With PET-OMat-S (machine-learned potential), we obtain for the (010) surface of Rb4PdPtC4 (C2/m) (8.0 Å film) a surface energy of 0.29 J/m2. With PET-OMAD-S (machine-learned potential), we obtain for the (10-10) NiAs-type PtSb surface (14.6-Å-thick slab) a surface energy of 0.67 J/m2. Calculations on the (001) Ge3 Nb1 Si3 Ta2 surface (No. 5) (6.7-Å-thick slab) with LDA (remark: doubtful: it includes the strain energy of another functional's geometry) yield a surface energy of 2.45 J/m2. With PBEsol, we obtain for the (001) C3 Ti1 Zr2 surface (No. 71) (9.7-Å-thick slab) (remark: doubtful: it includes the strain energy of another functional's geometry) a surface energy of 3.38 J/m2. Calculations on the (11-20) surface of Al2NP (R3m) (6.9 Å film) with PET-OMat-S (machine-learned potential) yield a surface energy of 0.49 J/m2. Calculations on the (001) Al4 Ni3 surface (No. 12) (13.7-Å-thick slab) with PBEsol (remark: doubtful: it includes the strain energy of another functional's geometry) yield a surface energy of 1.60 J/m2. With PW91, we obtain for the (010) surface of PtNiSi2 (Pmn21) (16.2 Å film) (remark: doubtful: it includes the strain energy of another functional's geometry) a surface energy of 1.71 J/m2. Calculations on the (100) MoPt2-type VNi2 surface (6.2-Å-thick slab) with MEAM (force field) yield a surface energy of 2.41 J/m2.